Computed values

Task: estimate the r²SCAN with spin–orbit coupling result for hexagonal potassium silicofluoride.
Answer: valence spin splitting 0.00 meV and conduction spin splitting 0.00 meV

Q: What does r²SCAN with spin–orbit coupling give for C10H7ClN2O2 (P2_1, No. 4)?
A: The valence spin splitting is 0.00 meV and the conduction spin splitting is 0.00 meV.

Task: estimate the r²SCAN with spin–orbit coupling result for C26H20N6O12 (P-1).
Answer: valence spin splitting 0.00 meV, valence spin splitting coefficient α 0.00 eV Å, conduction spin splitting 0.00 meV and conduction spin splitting coefficient α 0.00 eV Å

Q: What does r²SCAN with spin–orbit coupling give for Ba5Si2N6 (C2/m)?
A: The valence spin splitting is 0.00 meV, the valence spin splitting coefficient α is 0.00 eV Å, the conduction spin splitting is 0.00 meV and the conduction spin splitting coefficient α is 0.00 eV Å.

Task: estimate the r²SCAN with spin–orbit coupling result for AlAgGe2O6 (C2/c, No. 15).
Answer: valence spin splitting 0.00 meV, valence spin splitting coefficient α 0.00 eV Å, conduction spin splitting 0.00 meV and conduction spin splitting coefficient α 0.00 eV Å

Q: What does r²SCAN with spin–orbit coupling give for PdSrCl6 (R-3m, No. 166)?
A: The valence spin splitting is 0.00 meV, the valence spin splitting coefficient α is 0.00 eV Å, the conduction spin splitting is 0.00 meV and the conduction spin splitting coefficient α is 0.00 eV Å.

Task: estimate the r²SCAN with spin–orbit coupling result for TlNa2Br5 (Cmcm, No. 63).
Answer: valence spin splitting 0.00 meV, valence spin splitting coefficient α 0.00 eV Å, conduction spin splitting 0.00 meV and conduction spin splitting coefficient α 0.00 eV Å

Task: estimate the r²SCAN with spin–orbit coupling result for C5H7N3S (P2_1/c, No. 14).
Answer: valence spin splitting 0.00 meV, valence spin splitting coefficient α 0.00 eV Å, conduction spin splitting 0.00 meV and conduction spin splitting coefficient α 0.00 eV Å